A Cl atom (in Cl4Nb; bonded to Nb, and to Rh of the surface; one of 3 alike) of reacted NbCl5 (split into Cl4Nb (on Rh) and Cl (on Rh)) on clean Rh(111) (coverage 1.01 per nm²) was studied in r2SCAN ΔSCF on r2SCAN+rVV10 geometries (remark: not checked against measurements; other products may be lower), where its ΔE_B(Cl 2p3/2) + Φ(adsorbate-free surface), relative to the average over 5 Cl bonded to Nb in gaseous NbCl₅ equals -2.22 eV, its initial-state part of the Cl 2p3/2 shift (relative to Cl bonded to Nb in gaseous NbCl5, a mean over 5 such atoms, after adding the adsorbate-free surface's work function) equals 0.17 eV and its final-state (screening) part of the Cl 2p3/2 shift (relative to Cl bonded to Nb in gaseous NbCl5, a mean over 5 such atoms, after adding the adsorbate-free surface's work function) equals -2.39 eV.
Within PBEsol ΔSCF on r2SCAN+rVV10 geometries, a Cl atom (bonded to Ga of the surface) of reacted Si2Cl6 (split into Cl4Si2 (on Ga and N) and 2 × Cl (on Ga)) on pristine GaN(10-10) (coverage 1.01 per nm²) (remark: not checked against measurements; other products may be lower) is found to have a ΔBE(Cl 2p3/2) vs. Cl bonded to Si in Si₂Cl₆(g) of -3.53 eV.